DFT results

As measured, La1 Rh1 Si1 (P213) has a superconducting temperature of 4.35 K (cubic). At the isotropic Eliashberg theory in PBEsol level, La1 Rh1 Si1 (space group P2$_{1}$3) shows an isotropic Migdal–Eliashberg critical temperature of 0.0 K. According to r2SCAN, a (1 0 $\bar{1}$) slab of C3 Sc2 W1 (space group C2/m) has a specific surface energy of 1.32 J/m^2. At the r²SCAN+rVV10 level, a (0 1 0) slab of Br2 Cs1 F3 Mo1 O1 (space group C2/m) (remark: perhaps lowered by a distortion) shows a specific surface energy of 0.11 J/m^2. At the r2SCAN level, a (0001) slab of bismuth indate (BiInO$_{3}$) (space group R3c) (remark: may be polar) shows a specific surface energy of 1.16 J/m^2. At the r²SCAN+rVV10 level, LiMg4Cu4Ge4 (space group Pmm2) shows a net magnetic moment μ of 0.00 μB per atom. At the PBE0, of the electrons alone, at long wavelengths level, Mg2Ti3O8 (space group P4332) shows a birefringence magnitude of 0.000 and an index of refraction (n) of 1.974. According to r2SCAN, cubic aluminum phosphide has a r2SCAN Boltzmann-transport lattice thermal conductivity κ$_{l}$ along the best-conducting direction at 300 K of 106.48 W m⁻¹ K⁻¹. At the HSE06 level, As1 Sc3 Se3 (space group I4$_{1}$32) shows a calculated smallest direct gap of 0.55 eV.